aluminium nitride (AlN), Ge_Al-V_N complex, charge +1, spin 1/2, about Cs symmetry, nucleus: Al with 3 N at 1.86 to 1.87 Å, 3.14 Å from the atom with the most spin / HSE (remark: the isotropic part lacks core polarization) / smallest-magnitude principal value of the ²⁷Al hyperfine tensor 60.5 MHz / intermediate-magnitude principal value of the ²⁷Al hyperfine tensor 61.0 MHz / ²⁷Al principal hyperfine constant Aii (largest in magnitude) 86.8 MHz